Simulation summary

the reaction NiCp2(g) + H2(g) → Ni(s) + 2 CpH(g)
functional: rev-vdW-DF2
remark: this method missed its lab check, putting depositions too far uphill
electronic reaction energy: -0.91 eV
reaction free energy with each gas at 1 bar (200 °C): -0.89 eV
reaction free energy with each gas at 1 bar (300 °C): -0.92 eV
reaction free energy with each gas at 1 bar (400 °C): -0.94 eV

the reaction Sc(N(CH3)2)3(g) + SiH3Cl(g) → ScSi(s) + 3 CH3NCH2(g) + 5/2 H2(g) + HCl(g)
functional: RPBE//rev-vdW-DF2
remark: this method missed its lab check, putting depositions too far uphill
electronic reaction energy: 3.10 eV
reaction free energy with each gas at 1 bar (200 °C): -0.21 eV
reaction free energy with each gas at 1 bar (300 °C): -0.80 eV
reaction free energy with each gas at 1 bar (400 °C): -1.38 eV

the reaction Ni(CH2CHCH2)Cp(g) + 7/2 AlH3(N(CH3)3)(g) → NiAl3(s) + 1/2 AlCp(g) + 1/2 CpH(g) + 7/2 N(CH3)3(g) + C2H4(g) + 7/2 H2(g) + CH4(g)
functional: rev-vdW-DF2
remark: this method missed its lab check, putting depositions too far uphill
electronic reaction energy: -2.69 eV
reaction free energy with each gas at 1 bar (200 °C): -5.94 eV
reaction free energy with each gas at 1 bar (300 °C): -6.62 eV
reaction free energy with each gas at 1 bar (400 °C): -7.29 eV

the reaction Cu(hfac)2(g) + 11 H2O2(g) → Cu(s) + 10 CO2(g) + 6 H2O(g) + 12 HF(g), hfac: hexafluoroacetylacetonate
functional: RPBE//rev-vdW-DF2
remark: this method missed its lab check, putting depositions too far uphill
electronic reaction energy: -41.87 eV
reaction free energy with each gas at 1 bar (200 °C): -53.35 eV
reaction free energy with each gas at 1 bar (300 °C): -55.58 eV
reaction free energy with each gas at 1 bar (400 °C): -57.80 eV

reaction TiF4(g) + 11/4 Si3H8(g) → TiSi2(s) + 1/2 SiF2(g) + 3 SiH3F(g) + H2(g) + 11/4 SiH4(g)
functional: r²SCAN+rVV10//rev-vdW-DF2
remark: this method missed its lab check, putting depositions too far uphill
electronic reaction energy: -0.50 eV
reaction free energy with each gas at 1 bar (200 °C): -2.19 eV
reaction free energy with each gas at 1 bar (300 °C): -2.51 eV
reaction free energy with each gas at 1 bar (400 °C): -2.82 eV

the reaction Co(CO)3(NO)(g) + 2 SiCl4(g) + 5 H2(g) → CoSi2(s) + 3 CO(g) + 1/2 N2(g) + 8 HCl(g) + H2O(g)
functional: r²SCAN+rVV10//rev-vdW-DF2
remark: this method missed its lab check, putting depositions too far uphill
electronic reaction energy: 5.17 eV
reaction free energy with each gas at 1 bar (200 °C): 1.89 eV
reaction free energy with each gas at 1 bar (300 °C): 1.20 eV
reaction free energy with each gas at 1 bar (400 °C): 0.53 eV

reaction 2 MoO2F2(g) + 3/2 CH3CH2I(g) → Mo(s) + MoOF4(g) + 3 CO(g) + 3 H2(g) + 3/2 HI(g)
functional: rev-vdW-DF2
remark: this method missed its lab check, putting depositions too far uphill
electronic reaction energy: 6.01 eV
reaction free energy with each gas at 1 bar (200 °C): 2.09 eV
reaction free energy with each gas at 1 bar (300 °C): 1.45 eV
reaction free energy with each gas at 1 bar (400 °C): 0.81 eV

reaction 2 WOCl4(g) → W(s) + WO2Cl2(g) + 3 Cl2(g)
functional: RPBE//rev-vdW-DF2
remark: this method missed its lab check, putting depositions too far uphill
electronic reaction energy: 6.88 eV
reaction free energy with each gas at 1 bar (200 °C): 5.51 eV
reaction free energy with each gas at 1 bar (300 °C): 5.24 eV
reaction free energy with each gas at 1 bar (400 °C): 4.98 eV

reaction 9 Cu(acac)2(g) + 22 Al(CH3)3(g) → Cu9Al4(s) + 18 Al(acac)(CH3)2(g) + 30 CH3(g), acac: acetylacetonate
functional: rev-vdW-DF2
remark: this method missed its lab check, putting depositions too far uphill
electronic reaction energy: 4.21 eV
reaction free energy with each gas at 1 bar (200 °C): -7.02 eV
reaction free energy with each gas at 1 bar (300 °C): -8.93 eV
reaction free energy with each gas at 1 bar (400 °C): -10.83 eV

the reaction Ni(Me-amd)2(g) → Ni(s) + 7/2 C(s) + 2 N2(g) + 9/2 CH4(g), Me-amd: N,N'-dimethylacetamidinate
functional: r²SCAN+rVV10//rev-vdW-DF2
remark: this method missed its lab check, putting depositions too far uphill
electronic reaction energy: -3.66 eV
reaction free energy with each gas at 1 bar (200 °C): -7.45 eV
reaction free energy with each gas at 1 bar (300 °C): -8.15 eV
reaction free energy with each gas at 1 bar (400 °C): -8.83 eV

the reaction Mo((CH3)3CN)2(N(CH3)2)2(g) + N2H4(g) → MoN(s) + 2 CH3C(CH2)CH3(g) + 4 HCN(g) + 7 H2(g) + 1/2 N2(g)
functional: RPBE//rev-vdW-DF2
remark: this method missed its lab check, putting depositions too far uphill
electronic reaction energy: 6.32 eV
reaction free energy with each gas at 1 bar (200 °C): -3.24 eV
reaction free energy with each gas at 1 bar (300 °C): -4.83 eV
reaction free energy with each gas at 1 bar (400 °C): -6.43 eV

reaction IrCl(CO)3(g) + Zn(C2H5)2(g) → Ir(s) + Zn(C2H5)Cl(g) + 1/2 C2H4(g) + 1/2 C2H6(g) + 3 CO(g)
functional: rev-vdW-DF2
remark: this method missed its lab check, putting depositions too far uphill
electronic reaction energy: 0.98 eV
reaction free energy with each gas at 1 bar (200 °C): -1.14 eV
reaction free energy with each gas at 1 bar (300 °C): -1.54 eV
reaction free energy with each gas at 1 bar (400 °C): -1.94 eV

reaction 5 Ti(CH3CH(CH3)O)4(g) + 3/2 Si3H8(g) → Ti5Si3(s) + 20 CH3C(CH3)O(g) + 13 H2(g) + 3/2 SiH4(g)
functional: rev-vdW-DF2
remark: this method missed its lab check, putting depositions too far uphill
electronic reaction energy: 29.08 eV
reaction free energy with each gas at 1 bar (200 °C): 5.40 eV
reaction free energy with each gas at 1 bar (300 °C): 1.22 eV
reaction free energy with each gas at 1 bar (400 °C): -2.94 eV

reaction 1/2 [RuCl2(CO)3]2(g) + 2/3 AlH3(N(CH3)3)(g) → Ru(s) + 2/3 AlCl3(g) + 2/3 N(CH3)3(g) + 3 CO(g) + H2(g)
functional: r²SCAN+rVV10//rev-vdW-DF2
remark: this method missed its lab check, putting depositions too far uphill
electronic reaction energy: 1.42 eV
reaction free energy with each gas at 1 bar (200 °C): -1.65 eV
reaction free energy with each gas at 1 bar (300 °C): -2.24 eV
reaction free energy with each gas at 1 bar (400 °C): -2.82 eV

reaction Rh(acac)(cod)(g) → Rh(s) + Hacac(g) + 4 C2H2(g) + 3/2 H2(g), Hacac: acetylacetone (enol), acac: acetylacetonate, cod: 1,5-cyclooctadiene
functional: RPBE//rev-vdW-DF2
remark: this method missed its lab check, putting depositions too far uphill
electronic reaction energy: 8.59 eV
reaction free energy with each gas at 1 bar (200 °C): 3.44 eV
reaction free energy with each gas at 1 bar (300 °C): 2.52 eV
reaction free energy with each gas at 1 bar (400 °C): 1.60 eV

reaction MoO2Br2(g) + 5/2 SiH4(g) → MoSi2(s) + 1/2 SiBr4(g) + 3 H2(g) + 2 H2O(g)
functional: r²SCAN+rVV10//rev-vdW-DF2
remark: this method missed its lab check, putting depositions too far uphill
electronic reaction energy: -2.95 eV
reaction free energy with each gas at 1 bar (200 °C): -3.59 eV
reaction free energy with each gas at 1 bar (300 °C): -3.77 eV
reaction free energy with each gas at 1 bar (400 °C): -3.95 eV

reaction Co(acac)2(g) + 6 O2(g) → Co(s) + 6 CO2(g) + 4 CO(g) + 7 H2(g), acac: acetylacetonate
functional: rev-vdW-DF2
remark: this method missed its lab check, putting depositions too far uphill
electronic reaction energy: -17.58 eV
reaction free energy with each gas at 1 bar (200 °C): -25.33 eV
reaction free energy with each gas at 1 bar (300 °C): -26.63 eV
reaction free energy with each gas at 1 bar (400 °C): -27.96 eV

reaction 7 Ti5Si3(s) + SiH3N(CH3)2(g) → 11/2 Ti5Si4(s) + 9/2 TiH2(s) + 2 TiC(s) + TiN(s)
functional: rev-vdW-DF2
remark: not checked against measurements
electronic reaction energy: -9.80 eV
reaction free energy with each gas at 1 bar (200 °C): -8.61 eV
reaction free energy with each gas at 1 bar (300 °C): -8.28 eV
reaction free energy with each gas at 1 bar (400 °C): -7.93 eV

reaction ZrCpCl3(g) + 47/4 Al(CH3)3(g) → ZrAl3(s) + 23/4 Al(CH3)2Cp(g) + 3 AlCl(g) + 95/4 H2(g)
functional: optB88-vdW//rev-vdW-DF2
remark: this method missed its lab check, putting depositions too far uphill
electronic reaction energy: 16.42 eV
reaction free energy with each gas at 1 bar (200 °C): 4.47 eV
reaction free energy with each gas at 1 bar (300 °C): 2.72 eV
reaction free energy with each gas at 1 bar (400 °C): 0.93 eV

the reaction 178/5 CuAl(s) + Cu(hfac)2(g) → 61/15 Cu9Al4(s) + 4/3 Al2O3(s) + 19/6 Al4C3(s) + 4 AlF3(s) + 1/2 CH4(g), hfac: hexafluoroacetylacetonate
functional: r²SCAN+rVV10//rev-vdW-DF2
remark: this method missed its lab check, putting depositions too far uphill
electronic reaction energy: -52.62 eV
reaction free energy with each gas at 1 bar (200 °C): -50.97 eV
reaction free energy with each gas at 1 bar (300 °C): -50.56 eV
reaction free energy with each gas at 1 bar (400 °C): -50.18 eV

reaction Sc(Me-amd)Cp2(g) + 27/5 Al(CH3CH(CH2)CH3)3(g) → Al3Sc(s) + 12/5 AlCp(g) + 81/5 CH3C(CH2)CH3(g) + 2 HCN(g) + 53/5 H2(g), Me-amd: N,N'-dimethylacetamidinate
functional: r²SCAN+rVV10//rev-vdW-DF2
remark: this method missed its lab check, putting depositions too far uphill
electronic reaction energy: 22.11 eV
reaction free energy with each gas at 1 bar (200 °C): 1.83 eV
reaction free energy with each gas at 1 bar (300 °C): -1.74 eV
reaction free energy with each gas at 1 bar (400 °C): -5.32 eV

reaction Ni(CH2CHCH2)2(g) + 3 [Al(CH3)2Cl]2(g) + 5/2 H2(g) → NiAl(s) + 2 Al(CH2CHCH2)(CH3)2(g) + 3 Al(CH3)Cl2(g) + 5 CH4(g)
functional: optB88-vdW//rev-vdW-DF2
remark: this method missed its lab check, putting depositions too far uphill
electronic reaction energy: -0.71 eV
reaction free energy with each gas at 1 bar (200 °C): -2.97 eV
reaction free energy with each gas at 1 bar (300 °C): -3.48 eV
reaction free energy with each gas at 1 bar (400 °C): -3.97 eV

reaction Ti(C6H6)2(g) + (CH3)2NNH2(g) → TiN(s) + 2 C6H6(g) + HN(CH3)2(g) + 1/2 H2(g)
functional: r²SCAN+rVV10//rev-vdW-DF2
remark: this method missed its lab check, putting depositions too far uphill
electronic reaction energy: -4.49 eV
reaction free energy with each gas at 1 bar (200 °C): -5.54 eV
reaction free energy with each gas at 1 bar (300 °C): -5.73 eV
reaction free energy with each gas at 1 bar (400 °C): -5.92 eV

reaction TaH3Cp2(g) + 2 SiH3N(CH3)2(g) → TaSi2(s) + 2 CpH(g) + 2 CH3NCH2(g) + 9/2 H2(g)
functional: r²SCAN+rVV10//rev-vdW-DF2
remark: this method missed its lab check, putting depositions too far uphill
electronic reaction energy: 2.85 eV
reaction free energy with each gas at 1 bar (200 °C): -0.98 eV
reaction free energy with each gas at 1 bar (300 °C): -1.69 eV
reaction free energy with each gas at 1 bar (400 °C): -2.41 eV